Calculated properties

intermetallic Li2In3 (space group No. 123), species: O2
functional: r2SCAN
energy liberated on incorporation of O2: 8.75 eV per molecule
O2 uptake by weight in the first reaction step: 3.9 %

B1 TiC, species: O2
functional: r2SCAN
energy liberated on incorporation of O2: 8.71 eV per molecule
O2 uptake by weight in the first reaction step: 4.5 %

Pt3Al5Si (space group Imm2), species: O2
functional: r2SCAN
energy liberated on incorporation of O2: 10.52 eV per molecule
O2 uptake by weight in the first reaction step: 1.6 %